Calculated properties

At the SevenNet-l3i5 (machine-learned potential) level, a neutral Na-on-S antisite (NaS) in Na2SO3 [P-3] (36-atom supercell, referenced to the pure elements) shows a defect formation energy of 5.96 eV.
At the optB88-vdW level, the (101) surface of Ti4WGe3 [I4/mcm] (11.3 Å film) shows a mean density of states in a window of roughly ±0.2 eV centred on EF of 0.939 states/eV per atom.